First-principles data

r²SCAN ΔSCF on r²SCAN+rVV10 geometries gives a Hf atom (in C6H17HfN2; bonded to H and 2 N, and to 2 O of the surface) of the adsorbed product of the step O-Hf(NEtMe)3* + H2 → O-HfH(NEtMe)2* + HNEtMe (earlier: Hf(NEtMe)4 binds at O-H and loses NEtMe as HNEtMe) on low-cristobalite SiO2 (101) facet terminated by single silanols at 4.9/nm² (surface coverage 0.61 nm⁻²) (remark: not checked against measurements; the product may have lower forms; less sure for a transition metal in a compound) a Hf 4f7/2 binding energy shift relative to Hf bonded to 4 N in gas-phase Hf(NEtMe)4 of 0.81 eV, an initial-state part of the Hf 4f7/2 shift (relative to Hf bonded to 4 N in gaseous Hf(NEtMe)4) of 1.17 eV and a final-state (screening) part of the Hf 4f7/2 shift (relative to Hf bonded to 4 N in gaseous Hf(NEtMe)4) of -0.36 eV.

r²SCAN ΔSCF on r²SCAN+rVV10 geometries gives a surface Hf atom (bonded to 6 O, and to N of the adsorbate; 3.3 Å below the adsorbate-free surface's top heavy atom) beside intact adsorbed N2O on a-HfO2 with OH coverage of 6.7 nm⁻² (surface coverage 0.84 nm⁻²) (remark: its lab check passed, but had no case like this; one small patch, and a learned potential made the glass; less sure for a transition metal in a compound) a Hf 4f7/2 core-level shift with respect to the substrate line of 0.32 eV, a Hf 4f7/2 initial-state shift vs. the substrate line of 0.21 eV and a Hf 4f7/2 final-state shift vs. the substrate line of 0.11 eV.